Computed values

- rhombohedral N8Na4U3Zn (space group #166): DFT-r2SCAN V_zz at the Zn nucleus 3.62 ×10²¹ V/m², η of the EFG at Zn 0.00, absolute value of the nuclear quadrupole coupling constant of zinc 10.7 MHz, max. NQR freq. (Zn) 3.21 MHz, V_zz at the U nucleus 71.5 ×10²¹ V/m², η of the EFG at U 0.84
- monoclinic Ba2NpS6Tl3 (space group #12): r2SCAN+rVV10 formation energy from the elements -1.4 eV per atom